DFT results

Ba2InBi2F(102) surface [P212121, #19] by r2SCAN+rVV10 => surface energy γ 0.64 J/m2
Hf2Ta4Rh5Ir2Sb7(010) surface [P1, #1] by r2SCAN (remark: may be polar) => surface energy γ 1.73 J/m2
CoPtP [Pnma], (112) surface, no spin by r2SCAN => surface energy γ 1.51 J/m2
Ti3Ru6AlGe2(100) surface [Immm, #71] by r2SCAN => surface energy γ 2.50 J/m2
ZnIn2As2Te(11-22) surface [P3m1, #156] by r2SCAN+rVV10 => surface energy γ 0.76 J/m2
LiHg2InS4(100) surface [Pmn21, #31] by r2SCAN+rVV10 => surface energy γ 0.48 J/m2
TlInTeO6 [P42nm], (201) surface by r2SCAN+rVV10 => surface energy γ 1.35 J/m2
Ta2NiRh2Ir3(111) surface [P-4m2, #115], spin-restricted by r2SCAN => surface energy γ 3.00 J/m2
Ca4Fe14O25(10-14) surface [R32, #155] by r2SCAN+U => surface energy γ 1.35 J/m2
Ni2RhGe3(021) surface [Cmmm, #65], spin-restricted by r2SCAN => surface energy γ 1.37 J/m2
CaRhGe3 [Pm-3n], (210) surface by r2SCAN => surface energy γ 1.02 J/m2
LuTi8O6(001) surface [P2/m, #10] by r2SCAN => surface energy γ 1.54 J/m2
Cu2HfI6(1-11) surface [P-1, #2] by r2SCAN+rVV10 => surface energy γ 0.10 J/m2
HgCd2F6(01-12) surface [P-3m1, #164] by r2SCAN+rVV10 => surface energy γ 0.67 J/m2
TeSe5(11-1) surface [C2, #5] by r2SCAN+rVV10 => surface energy γ 0.26 J/m2
Pd5Cu2Ga [P4/mmm], (100) surface by r2SCAN => surface energy γ 1.49 J/m2